DFT results

[r²SCAN] Mo6TlSe8 (space group R-3): ΔE_f = -0.60 eV/atom
[GGA-PBEsol] TaSiC2 (space group P63mc), +3.6% biaxial strain in the (0001) plane, other dimensions held: average nearest-neighbor distance = 2.008 Å, shortest Si–neighbor distance in the first coordination shell = 1.985 Å, maximum distance from Si to its first-shell neighbors = 1.986 Å